DFT results

interstitial C at the Σ7 (321)[-111] symmetric tilt grain boundary in CsCl-type RuAl, most energetically favourable site, 1 impurity atom per 1.00 nm² by DFT-r2SCAN => closest C-Ru separation at the solute atom 1.97 Å, closest C-Al separation at the solute atom 2.05 Å, Q_Bader(C solute) -1.45 e, Voronoi volume of the C solute 8.1 Å3